First-principles data

crystal	symmetry	method	density of electronic states at εF [per eV per atom]
Sc3Pd2Ga	P4/mmm, tetragonal	r²SCAN	0.63
ErCo4B	P6/mmm, hexagonal	r²SCAN	0.57